DFT results

| formula | symmetry | theory | remark | result |
|---|---|---|---|---|
| PbSn2S2Se | Cmc21 | OFR2 | doubtful: it includes the strain energy of another functional's geometry | formation enthalpy -0.49 eV atom⁻¹ |
| ordered In0.4Ga0.2Al0.4As | I-4m2 | OFR2 | - | formation enthalpy -0.41 eV atom⁻¹ |
| KGaGe | P63/mmc | HSE12s | - | computed band gap 0.63 eV |
| MoVW2 | F-43m | HSEsol | - | computed band gap 0.00 eV |